Simulation summary

Crystal	Space group	Case	Functional	Remark	Result	experiment
pseudowollastonite-type SrSiO$_{3}$	-	-	a learned potential, on slabs that it relaxed and DFT didn't	-	mean surface energy of the equilibrium shape, from slabs that a learned potential relaxed and DFT didn't 0.95 J/m²; share of the equilibrium shape on its main form of face, from slabs that a learned potential relaxed and DFT didn't 25 %; flatness of the equilibrium shape, from slabs that a learned potential relaxed and DFT didn't 1.1; elongation of the equilibrium shape, from slabs that a learned potential relaxed and DFT didn't 1.39; sphericity of the equilibrium shape, from slabs that a learned potential relaxed and DFT didn't 0.901	-
In$_{5}$As$_{3}$S$_{3}$	No. 25	-	HSE06	-	theoretical least direct gap 0.97 eV; theoretical band gap with spin-orbit coupling 0.95 eV	-
Ag$_{2}$MgGeS$_{4}$	No. 82	-	the study of doping limits (r2SCAN, against HSE06's band edges)	-	n-type doping limit below the conduction-band bottom 0.86 eV; p-type doping limit above the valence-band top 0.49 eV	-
PbSnS$_{2}$	No. 26	-	HSE06+D3	-	magnetic moment 0.0 μB/atom	-
LaBiS$_{3}$	No. 62	-	HSE06	-	theoretical band gap 2.3 eV	-
CaMgPd	No. 62	-	r2SCAN	-	magnetic moment 0.0 μB/atom	-
half-Heusler YNiSb	-	(100) surface, spin polarization neglected	r2SCAN	-	surface energy 1.3 J/m2	-
Na₄CuTeO₆	P2/c, #13	-	r2SCAN	-	formation energy -1.5 eV/atom	-
Mg$_{2}$InAsN$_{4}$	No. 31	-	HSE06	-	formation energy -0.4 eV/atom	-
orthorhombic NdCrO$_{3}$	-	-	HSE06	-	density 7.08 g/cm³; energy above competing phases -99 meV/atom	density 7.088 g/cm³ (perovskite, from unit-cell volume)
PrAg₂Al₃	P6/mmm, #191	-	r2SCAN	4f moments left out	magnetic moment 0.0 μB/atom	-
NbSiO4	I41/amd	-	HSE06	-	theoretical least direct gap 2.58 eV; theoretical band gap with spin-orbit coupling 2.20 eV	-
AgAl$_{3}$As$_{2}$Te$_{2}$	No. 115	-	HSE06	-	theoretical least direct gap 1.67 eV; theoretical band gap with spin-orbit coupling 1.51 eV; density 4.63 g/cm³; energy above competing phases 33 meV/atom	-
Ca2AlO3Cl	P4/nmm	-	an estimate of Ce³⁺'s light (r2SCAN+U ΔSCF and a learned potential's force constants, scaled to measurement)	-	estimated energy of Ce³⁺'s 5d-4f emission 3.08 eV	-
Ca$_{5}$Ge$_{3}$	No. 140	-	r2SCAN	-	bulk modulus 41 GPa	-
Lu$_{8}$Y$_{7}$GaO$_{24}$	No. 164	(10$\bar{1}$0) surface	r2SCAN	-	surface energy 1.1 J/m2	-
Mg$_{3}$HgTe$_{4}$	No. 121	(110) surface, against: water	band alignment in G0W0 (on r2SCAN's bands)	about 0.5 eV less on a face of like energy	margin for making hydrogen at pH 7 by G0W0 0.00 eV; limiting margin for splitting neutral water by G0W0 at the most stable face 0.00 eV	-
Ba3(PSe4)(PO4)	P-1	-	r2SCAN+rVV10	-	bulk modulus 40 GPa	-
Ca7Zr8Ge(BO3)16	R3	-	r2SCAN	-	formation energy -3.1 eV/atom	-
Pd$_{3}$Al$_{2}$	No. 139	(110) surface	r2SCAN	-	surface energy 1.4 J/m2	-
ErBiCl$_{6}$	No. 38	-	r2SCAN+rVV10	-	formation energy -2.0 eV/atom	-
NiIrSi	No. 62	-	r2SCAN	-	formation energy -0.5 eV/atom	-
MgCdSi$_{2}$P$_{4}$	No. 82	As substitutional on Si	the study of a defect (r2SCAN, along one configuration coordinate)	-	width of the defect's emission band at half its height, at 300 K 0.27 eV; defect's Huang-Rhys factor 5.8	-
Cs$_{2}$BaNb$_{2}$O$_{7}$	No. 42	-	r2SCAN	-	density 5.79 g/cm³; energy above competing phases -7 meV/atom; cohesive energy 5.85 eV/atom	-
MoGe$_{2}$	No. 180	-	r2SCAN	-	elongation of the equilibrium shape 1.05; flatness of the equilibrium shape 1; share of the equilibrium shape on its main form of face 47 %; mean surface energy of the equilibrium shape 1.313 J/m²; formation energy of a 5 nm particle 0.103 eV per atom; sphericity of the equilibrium shape 0.96	-
Li$_{3}$Pu$_{2}$Rh$_{4}$	No. 164	-	r2SCAN	-	elongation of the equilibrium shape 1; flatness of the equilibrium shape 1.25; share of the equilibrium shape on its main form of face 22 %; mean surface energy of the equilibrium shape 1.175 J/m²; formation energy of a 5 nm particle -0.298 eV per atom; sphericity of the equilibrium shape 0.95	-
ZrTaSb	No. 139	(100) surface, slab: large	RPBE	-	adsorption energy of H by RPBE -1.103 eV	-
Ag$_{7}$PS$_{6}$	No. 198	-	r2SCAN, averaged at 300 K, over all directions	-	mean hole mass 4.89 mₑ	-
BaAs$_{2}$P	No. 12	(100) surface	r2SCAN	-	surface energy 0.5 J/m2	-
Na$_{5}$H$_{13}$C$_{4}$P$_{2}$O$_{16}$	No. 15	-	r2SCAN	-	theoretical band gap 5.7 eV	-
InGaTe$_{3}$	No. 9	-	HSE06	-	theoretical least direct gap 1.43 eV	-
Li$_{2}$Gd$_{2}$Sb$_{2}$Se$_{9}$	No. 55	-	r2SCAN+rVV10	-	theoretical band gap 0.6 eV	-